[r2SCAN+rVV10//rev-vdW-DF2] CH3CH2OH(ads) → CH3CH2O(ads) + H(ads) on Ru(0001) at a Cl precoverage of 5.9 nm⁻², surface cell area 1.02 nm² (remark: the same calculation in rev-vdW-DF2 missed its lab check on clean surfaces' barriers; any barrier to entering the layer is left out): E_a,app (from the gas-phase reactant) = -0.10 eV
[rev-vdW-DF2] MoO2Br2* → MoOBr2* + O* on Mo(321) precovered with 7.2 CH3/nm², surface cell area 1.11 nm² (remark: this method missed its lab check on clean surfaces' barriers; the barrier may be too high, as the path starts above the reactants' lowest state; the layer rearranges into a higher form than its reference, and a lower one may exist; the search may have missed a lower arrangement of the layer): E_a,app (from the gas-phase reactant) = -2.73 eV, ΔE_a,app (covered − clean), with gas-phase reference states = 3.52 eV